4H-SiC(10-10) slab, 8.0 Å layer with hydrogen surface passivation / DFT-PBE / ionization energy 5.0 eV
Ca3LaSi8 (space group P-4m2), neutral O interstitial, 24-atom cell / DFT-PBE / mean density of states in a window of roughly ±0.4 eV centred on EF 0.294 states/eV per atom
Ca12Si3GeO4 (space group Pmm2) / PBE+D3(BJ) / formation energy -1.5 eV per atom
rock-salt HfN / DFT (LDA) / unit-cell parameter a 4.464 Å / theoretical density 14.37 g/cm³ / average distance from each atom to its closest neighbor 2.232 Å / average distance from N to its 6 nearest neighbors 2.232 Å; vs expt.: a = 4.52 Å (fcc), density 13.84 g/cm³ (cubic, theoretical)
Ga5PAs2Sb2(11-20) slab (space group R3m), slab thickness = 4.1 Å / PET-OMat-S (machine-learned potential) / specific surface energy 0.4 J m-2
W2SSeTe2 (space group P3m1) / r2SCAN+D3(BJ) / unit-cell parameter a 3.379 Å / c lattice constant 13.46 Å
GaAlSbAs (space group I2_12_12_1) / PET-MAD-S 1.6 (machine-learned potential) / formation energy -0.4 eV per atom
Al3GaTe2Se2 (space group C2) / DFT (r2SCAN) (remark: doubtful: it includes the strain energy of another functional's geometry) / formation energy -0.2 eV per atom